Calculated properties

| Crystal | Symmetry | Case | Method | Remark | Isotope shift of the harmonic wavenumber (¹³C in place of ¹²C at the defect's C) [cm-1] |
|---|---|---|---|---|---|
| β-Si₃N₄ | P6₃/m | pair made of a magnesium atom occupying a silicon lattice site and a carbon atom occupying a silicon lattice site, charge 0, C1 symmetry, local vibrational mode: the 3rd highest of 4 found about its light atoms, mostly of atoms other than the defect's C, in a phonon gap | r2SCAN meta-GGA | its lab check passed, but had no case like this; further local modes may be missing | -2.2 |